Calculations on Sr on Sc's site in ScAl7N8 [Cm] (an ordered alloy) with r2SCAN yield a d_min(Sr–N), q = 0 of 2.25 Å and a strontium displacement from the lattice site in the 0 charge state of 0.18 Å.